First-principles data

AlGaIn₂P₃Sb [Cm, no. 8]; r2SCAN+D3(BJ) (remark: doubtful: it includes the strain energy of another functional's geometry); In₃AlP₃Sb–Ga₃AlP₃Sb mixing energy (R3m endmembers as reference) 12.94 meV per atom